Simulation summary

Formula; Space group; Case; Functional; Remark; Result
5-coordinate surface site on α-AlF3(01-12); -; reaction Al* + 3 F* + 2 Ga(NMe2)3(g) → Al vacancy + AlF(NMe2)2(g) + 2 GaF(NMe2)2(g) at a top Al atom (originally bonded to 5 F), 1.92 nm² cell; r2SCAN+rVV10; this method missed its lab check on which materials etch; overall reaction energy per atom removed 6.24 eV
amorphous MoO3 with 4.1 OH per nm² (a model of molybdenum's native oxide); -; "HfCl4 adsorbed on a full inhibitor layer of (dimethylamino)trimethylsilane (bound by SiMe3(NMe2) + H* → SiC3H9* + C2H7N; 2.7 per nm²), 1.46 nm² cell, gas at 10 Pa"; transition-state theory on r2SCAN+rVV10; "not checked against measurements; one patch of a glass that a learned potential made; with estimated vibrations"; log10 of the equilibrium fractional coverage by the intact molecule, ignoring reactions (250 °C) -4.1
bare Ru(0001); -; "N atom (in C4H12N2Ti; bonded to 2 C and Ti, and to Ru of the surface) of the adsorbed product of the step Ti(NMe2)3* → Ti(NMe2)2* + NMe2* (earlier: Ti(NMe2)4 dissociates at its bond to NMe2), coverage 0.99 per nm²"; r2SCAN on r2SCAN+rVV10 geometries; the product may have lower forms; "Bader charge of N (ground state) -1.19 e; Bader charge of N (with the core hole, counting its charge) -1.18 e; adsorbate's gain of Bader electrons with the core hole (which overstates the charge transfer) 0.73"
Ta2O5 in non-crystalline form; -; one Ar atom, at one cell's bottleneck, centred 1.24 Å from the nearest atom of the undisturbed glass, closest contact Ar to O 2.64 Å; rev-vdW-DF2 on r2SCAN+rVV10 geometries; "not checked against measurements; a learned potential made the glass; bonds of the glass change; one of the path's saddles is unconfirmed, so the barrier may be too low"; "barrier to permeation (highest point of the easiest path through the glass, relative to the free gas) 3.72 eV; barrier to diffusion (highest point of the easiest path through the glass, relative to the lowest site) 2.93 eV"
LuPtAs; P6_3/mmc, No. 194; r2SCAN structure; LAK + Boltzmann transport with a constant mean free path; not checked against measurements; "transverse orbital magnetoresistance Δρ/ρ (averaged over three axes, with field times mean free path at 100 T nm) 0.58 %; transverse orbital magnetoresistance Δρ/ρ (averaged over three axes, with field times mean free path at 1000 T nm) 21 %; longitudinal orbital magnetoresistance Δρ/ρ (averaged over three axes, with field times mean free path at 100 T nm) 0.20 %; longitudinal orbital magnetoresistance Δρ/ρ (averaged over three axes, with field times mean free path at 1000 T nm) 5.2 %"
Mn substituting for one Cu atom at a depth of 3.7 Å in Cu(110); -; -; rev-vdW-DF2; -; "height of Mn above the clean surface's top atoms -3.72 Å; displacement of Mn from the lattice site 0.02 Å; distance from Mn to the nearest Cu 2.56 Å; Bader charge of Mn 0.54 e; change in the slab's magnetic moment 3.7 μB; largest displacement of a host atom 0.05 Å"
Si2ON2; Cmc21; interstitial Au; G₀W₀@r2SCAN + r2SCAN relaxation energies; "a lower state may be missing; spin-orbit coupling matters here, and is left out; less sure for a partly filled d or f shell; the carriers may be the host's own; the host's gap may be too narrow; not converged with the cell's size; not checked against measurements"; "transition level above valence band (+1/0) 4.15 eV; transition level above valence band (0/-1) 4.45 eV"
NMe3 adsorbed on bare NiAl(110); -; coverage 1.08 per nm², intact; rev-vdW-DF2; the same calculation in r2SCAN+rVV10 missed its lab check; adsorption energy (negative if bound) -1.01 eV
Si-Ge bond oxidation by H2O2(aq) (SiGe under native oxide, cluster model Si(OSiH3)2(GeH3)-GeH3); -; 3 further explicit waters, etchant at 1 mol/L, multistep oxidation; ωB97M-V/C-PCM//B3LYP-D4; "this method missed its lab check; in ωB97M-V/SMD it lies below a neighboring minimum, so is no barrier from that side"; Gibbs energy of the first transition state relative to the separated reactants (Si-O forms and H transfer, 25 °C) 71.7 kJ/mol
InGaZnO4; P2/m; Re on Ga's site, with its cations ordered, net spin 0 μB at charge +4 and 1 μB at charge +3; hybrid DFT (HSE06); such values missed their lab check; emission width at 0 K (electron capture at charge +4) 0.47 eV
CaSi2; R-3m, No. 166; Si self-interstitial (Si_i); r2SCAN + transition-state theory with r2SCAN vibrations; "this method missed its lab check on diffusion in compounds; the barrier is too low for transition-state theory"; log10 of the defect's own diffusion coefficient in cm²/s at 300 °C (in the basal plane) -2.9
amorphous Si3N4 with 4.3 NH2 and 4.3 NH per nm²; -; "reaction N-[C4H8O]* + HfI4 → N-HfI3* + [C4H8O]I* at a full inhibitor layer of butanal (bound by butanal → C4H8O*; 0.9 per nm²), 1.16 nm² cell, gas at 10 Pa"; transition-state theory on rev-vdW-DF2//r2SCAN+rVV10; "not checked against measurements; an unconfirmed saddle; its edge-sharing tetrahedra may be unusually reactive; one patch of a glass that a learned potential made; the slab has a lower form; with estimated vibrations"; log10 of the rate constant of the reaction from the adsorbed state in s⁻¹ (250 °C) 2.9
the gas-phase reaction YCp3(NCMe) → YCp3 + MeCN; -; NCMe: acetonitrile; a collision-limit estimate on PBE0-D3(BJ); not checked against measurements; "log10 of an upper bound on the high-pressure rate constant in s⁻¹ (200 °C) 10.6; log10 of an upper bound on the high-pressure rate constant in s⁻¹ (300 °C) 11.8; log10 of an upper bound on the high-pressure rate constant in s⁻¹ (400 °C) 12.6"
GaAs; F-43m, No. 216; Ge solute atom at an As lattice site, coherent TB on (111),, a rotation twin, charge -1; HSE06 on r2SCAN geometries (VASP); "not checked against measurements; uncertain by about 0.005 eV from the potential step across the fault"; "segregation energy (on the site nearest the fault plane, negative if bound, from the side of the polar fault on which the guest's energy is lower) 0.012 eV; segregation energy (on the lowest site near the fault, negative if bound, from the side of the polar fault on which the guest's energy is lower) 0.001 eV"
an adlayer of NH2 on Rh(211); -; 1.07 nm² cell; rev-vdW-DF2; -; "mean formation energy per adsorbate (0.9 per nm², against NH3(g) and H2(g)) -0.99 eV; mean formation energy per adsorbate (3.7 per nm², against NH3(g) and H2(g)) -0.82 eV; mean formation energy per adsorbate (5.6 per nm², against NH3(g) and H2(g)) -0.67 eV; mean formation energy per adsorbate (7.5 per nm², against NH3(g) and H2(g)) -0.54 eV; mean formation energy per adsorbate (9.4 per nm², against NH3(g) and H2(g)) -0.39 eV; mean formation energy per adsorbate (11.2 per nm², against NH3(g) and H2(g)) -0.22 eV"
an isolated pair of neutral H and Si atoms; -; lowest electronic state found, head-on collision, by centre-of-mass energy; scalar-relativistic LDA; not checked against measurements; "distance of closest approach (at 1 eV) 1.023 Å; distance of closest approach (at 3 eV) 0.957 Å; distance of closest approach (at 10 eV) 0.817 Å; distance of closest approach (at 30 eV) 0.626 Å; distance of closest approach (at 100 eV) 0.3829 Å; distance of closest approach (at 300 eV) 0.2196 Å"